First-principles data

compound  case  functional  nearest-neighbor N-Rh distance (shortest) [Å]  net atomic charge of the N solute from Bader analysis [e]  additional expansion perpendicular to the boundary plane vs. the clean boundary [Å]
nitrogen at a Σ3 (112)[1-10] symmetrical tilt grain boundary in face-centered cubic rhodium  interstitial, 1.41 solute atoms/nm²  r2SCAN  1.96  -0.85  0.08